DFT results

We ran r2SCAN+rVV10 on Y2CoSi2 (C2/m) and found that its formation energy is -0.78 eV per atom. When LiNa3TeO5 (P-1, triclinic) is calculated with DFT-r2SCAN, the formation energy is -1.76 eV per atom. We ran DFT-r2SCAN on Ti3ON (Pm, monoclinic) and found that its formation energy is -1.84 eV per atom. When monoclinic ZrO2 (P21/c, monoclinic) is calculated with PBE0, the formation energy is -3.62 eV per atom. In experiments on it, the formation enthalpy is -1080 kJ/mol (monoclinic, 298 K). We ran DFT-r2SCAN on Sc5SbSe5 (C2/m) and found that its formation energy is -1.76 eV per atom. When Ga3Na3Te2O12 (Ia-3d, cubic) is calculated with DFT-r2SCAN, the formation energy is -1.75 eV per atom. We ran DFT-r2SCAN on 1T-ZrS2 (P-3m1) and found that its formation energy is -1.80 eV per atom. In the lab, ZrS2 (P-3m1) shows a formation enthalpy of -577.4 kJ/mol (hexagonal, 298 K). We ran DFT-r2SCAN on In2RhGd (Cmcm, orthorhombic) and found that its formation energy is -0.71 eV per atom. When Pt3La2Ge (Pmm2, orthorhombic) is calculated with DFT-r2SCAN, the formation energy is -1.16 eV per atom. We ran r2SCAN+rVV10 on cinnabar (HgS) (P3121, trigonal) and found that its formation energy is -0.24 eV per atom. Experimentally, it has a formation enthalpy of -58.16 kJ/mol (298 K, red form). When ZrCa2O4 (P4122, tetragonal) is calculated with DFT-r2SCAN, the formation energy is -3.46 eV per atom. When Al4CdO7 (C2/c, monoclinic) is calculated with r2SCAN0, the formation energy is -3.01 eV per atom. When SrSbSe2F (P4/nmm, tetragonal) is calculated with r2SCAN+rVV10, the formation energy is -1.92 eV per atom. We ran r2SCAN+rVV10 on CdSbS2Br (C2/m) and found that its formation energy is -0.65 eV per atom. We ran DFT-HSE06 on SnNa2Cl6 (Pnnm, orthorhombic) and found that its formation energy is -1.46 eV per atom. When Sr2SnBi2 (P4/mbm) is calculated with r2SCAN+rVV10, the formation energy is -0.73 eV per atom.